| compound | space group | case | theory | result |
|---|---|---|---|---|
| monoclinic CoGdNaO6W | No. 4 | - | DFT-PBEsol | lattice parameter along the a axis 5.340 Å; length of lattice vector b 5.484 Å; c-axis length 7.722 Å |
| Hf2WIrO8 | Cmm2 | (010) surface, 10.2 Å film | MACE-MPA-0 (machine-learned potential) | surface energy γ 0.75 J/m2 |